First-principles data

PBEsol run on α-cristobalite SiO2(101) with 4.9 single silanols per nm², band of the O-H stretch of hydrogen-bonded OH bonded to Si (one mode per cell) at the reacting site after the step O-SiMe3* + ZrCl4 → O-ZrCl3* + SiMe3Cl (earlier: SiMe3(NMe2) binds at O-H and loses NMe2 as HNMe2), 1.6 nm² cell (remark: not checked against measurements; the product may have lower forms; rough, from few k-points) finished: sum of the two in-plane components of the infrared intensity per cell = 830 km/mol